First-principles data

When Y₂O₂(O₂) (space group No. 12) is calculated with time-dependent r2SCAN, the main peak position of the TDDFT energy-loss function is 37.1 eV.